First-principles data

| Formula | Case | Theory | Remark | Si 2p CLS vs. the same atom with the defect absent [eV] |
|---|---|---|---|---|
| SiO2/Si(001) system with nitrogen incorporation | Si atom (bonded to 1 F at 1.60 Å and 3 Si at 2.34 to 2.40 Å; bonded to the added F; 1.4 Å into the Si from the interface) at a Si dangling bond (backed by three Si) with added F (charge 0; 0.6 Å into the Si from the interface) in a stack | HSE06 ΔSCF | atoms' shifts narrowly missed their lab check; one small model of the interface; the frozen core made Si's shifts 12% too large in test molecules | 0.99 |